| Compound | Symmetry | Case | Theory | Remark | Result | experiment |
|---|---|---|---|---|---|---|
| Ba2MgZr3O9 (barium magnesium zirconium oxide) | P4/mmm, no. 123 | - | r2SCAN+rVV10, averaged at 300 K | - | mean hole mass 2.30 mₑ | - |
| RhPdSn intermetallic | Pnma, no. 62 | (100) surface | the study of adsorption in HSE06 (starting from r2SCAN's structures) | - | adsorption energy of CO by HSE06 -1.771 eV | - |
| In2GeTe | I-42d, no. 122 | - | r2SCAN meta-GGA | - | density 5.45 g/cm³; energy above competing phases -12 meV/atom; cohesive energy 2.98 eV/atom | - |
| TiNb2C3 (titanium niobium carbide) | P-3m1, no. 164 | - | r2SCAN meta-GGA | - | shear modulus 211 GPa; Young's modulus 511 GPa | - |
| Ca24Ti3SnO32 (calcium titanium tin oxide) | Pm-3m, no. 221 | (110) surface | r2SCAN meta-GGA | - | surface energy 1.58 J/m2 | - |
| Ba15CuHf16O48 (barium copper hafnium oxide) | I4mm, no. 107 | - | r2SCAN0 | - | volume 14.4 Å³/atom | - |
| ZrCuGe | Pnma | (112) surface | DFT (PBEsol) | - | surface energy 1.86 J/m2 | - |
| LaNi2ZnAl4 | Immm | interstitial Cl | r2SCAN meta-GGA | - | binding energy of one added Cl atom -0.33 eV; volume that one added Cl atom takes up 27.9 Å³; change of the cell's net moment with one Cl atom added 0.00 μB | - |
| Ti3VMo intermetallic | C2/m, no. 12 | (21-1) surface | r2SCAN meta-GGA | - | surface energy 2.17 J/m2 | - |
| Ti2Nb3Mo4 | P-3m1 | (10-10) surface | r2SCAN meta-GGA | - | surface energy 2.72 J/m2 | - |
| CaSO4 | P6222, no. 180 | - | derived from HSE06, and from the study of doping limits (r2SCAN, against HSE06's band edges) | - | span between the two doping limits 4.82 eV | - |
| Sr2NiGe3 (strontium nickel germanide) | Fmmm, no. 69 | (012) surface, nonmagnetic calculation | DFT (PBEsol) | - | surface energy 0.87 J/m2 | - |
| Ti8C4N | R-3m, no. 166 | - | r2SCAN meta-GGA | −3.23 eV on another face | adsorption energy of F by r2SCAN -2.809 eV | - |
| V2Mn3Ga intermetallic | Cmmm, no. 65 | (010) surface | r2SCAN meta-GGA | on the VMn side of (010), next to Mn and V | energy of H2O's fragments side by side in r2SCAN -2.41 eV | - |
| Sc5Cd4 intermetallic | P63/mcm, no. 193 | - | r2SCAN meta-GGA | - | volume 22.5 Å³/atom | - |
| Si | - | - | r2SCAN+rVV10 | - | elongation of the equilibrium shape 1; flatness of the equilibrium shape 1; share of the equilibrium shape on its main form of face 44 %; mean surface energy of the equilibrium shape 1.735 J/m²; formation energy of a 5 nm particle 0.267 eV per atom; sphericity of the equilibrium shape 0.97 | surface energy 1.24 J/m² (single crystal, solid-vapour) |
| BaSrInNbO6 | F-43m, no. 216 | - | r2SCAN meta-GGA | - | density 6.27 g/cm³; energy above competing phases 23 meV/atom; cohesive energy 5.85 eV/atom | - |
| Hf5N2 (hafnium nitride) | C2/c, no. 15 | - | DFT-LDA | - | density 13.92 g/cm³; energy above competing phases 16 meV/atom; states at Fermi level 0.58 per eV per atom | - |
| KGd(CO3)2 | Pmc21, no. 26 | - | r2SCAN meta-GGA | the magnetic order is undecided | largest atomic moment 6.87 μB; magnetisation 0.65 T; lead of parallel spins over the best other order 0.0 meV per magnetic atom | - |
| Ba5SnIr4O18 (barium tin iridium oxide) | P1, no. 1 | - | r2SCAN meta-GGA | - | theoretical band gap 0.29 eV | - |
| MgV3O9 (magnesium vanadium oxide) | C2/c, no. 15 | - | r2SCAN meta-GGA | - | theoretical band gap 0.07 eV | - |
| Ti3Pd | P4/mmm | neutral Pd vacancy, Pd-rich | r2SCAN meta-GGA | - | formation energy 3.26 eV | - |
| ordered W0.5Mo0.5C | Pmm2, no. 25 | Va_C (q = 0) defect, C-rich growth conditions | r2SCAN meta-GGA | - | formation energy 2.22 eV | - |
| spinel CdAl2S4 | - | - | r2SCAN meta-GGA | - | energy of the cheapest swap of two unlike atoms 0.55 eV | - |